DFT results

clean molybdenum (110) surface, ordered monolayer of the carboxylic acid C8H8O2 (R-COOH → RCOO* + ½ H2, R = benzyl), 4.77 molecules/nm², 2 per cell / rev-vdW-DF2 (remark: a carboxylate has bent over, and binds through its carbon too) / mean number of bonds to the surface 6 per molecule / mean bond length from the molecule's O to the surface's Mo 2.18 Å / mean bond length from the molecule's C to the surface's Mo 2.44 Å
a single Cl adatom on bare rutile TiO2(110) / r2SCAN+rVV10 (remark: not checked against measurements; may depend on the cell and k-mesh; depends on the slab's thickness) / adsorption energy from the free atom (negative if bound) -0.890 eV
Pd diffusing along the (11$\bar{2}$2)[1$\bar{1}$00] STGB of hcp Ru / RPBE (remark: the same calculation in r2SCAN missed its lab check) / energy of the substitutional Pd above the most stable state of Pd there 0.00 eV / energy of the pair of substitutional Pd and a vacancy on Ru sites above the most stable state of Pd there 1.91 eV
reaction BCl$_{2}$(NC$_{4}$H$_{8}$)(g) + e⁻ → BCl$_{2}$(g) + NC$_{4}$H$_{8}$⁻(g), ligand: pyrrolidino / B2GP-PLYP-D3(BJ)//ωB97X-D3(BJ) (remark: not checked against measurements) / thermochemical threshold energy at 0 K 4.86 eV
a Si dangling bond (backed by two Si and one O) near the interface of HfO2 on Si(001), 0.6 Å into the Si from interface 2, the lower (001) face of Si against HfO2, total charge 0, reaction: among the atoms of Si-F + H2O, a step that breaks Si-F, Hf-O, O-Hf, Hf-O and O-H and forms Si-O, O-Hf, O-H, Hf-F and Hf-O / HSE06 hybrid DFT (remark: one path at one site in one model; a more direct path may be much lower; an end point may not be fully relaxed; more than one step, with one saddle converged; the path dips below its end; the products have a lower arrangement; not checked against measurements) / reverse barrier 0.49 eV
reaction Al(CH3CH(CH2)CH3)2(N(CH3)2)* → Al(CH3CH(CH2)CH3)2* + N(CH3)2* on Al-terminated D023-ZrAl3(110) / harmonic transition-state theory on r2SCAN+rVV10//rev-vdW-DF2 (remark: the same calculation in rev-vdW-DF2 missed its lab check on barriers) / log10 of the forward rate constant in s⁻¹ (200 °C) 8.1 / log10 of the forward rate constant in s⁻¹ (300 °C) 9.0 / log10 of the forward rate constant in s⁻¹ (400 °C) 9.6 / log10 of the backward rate constant in s⁻¹ (300 °C, per site at unit coverages) 4.8 / log10 of the reaction probability per collision from the gas (300 °C) 0.0
adsorbed SiH$_{3}$SiHSiH$_{3}$ on the Si-terminated (10$\bar{1}$2) surface of TaSi$_{2}$ at a preadsorbed Si coverage of 11.8 atoms nm⁻², simulation cell of 1.53 nm² in the surface plane / rev-vdW-DF2 (remark: this method missed its lab check on clean surfaces) / formation energy (against SiH4(g) and H2(g)) -1.10 eV
orthorhombic Hf0.5Zr0.5O2(100) on amorphous SiO2, added Cl atom (bonded to 1 Hf at 2.50 Å and 1 Zr at 2.50 Å with an angle of 104°; 0.1 Å into the amorphous SiO2 from the interface) at an O vacancy with added Cl (charge +1; 0.1 Å into the amorphous SiO2 from the interface) in a stack / HSE06 hybrid DFT (remark: one small model of the interface; the alloy is an ordered stand-in) / intrinsic-atomic-orbital (IAO) charge of Cl (ground state) -0.26 e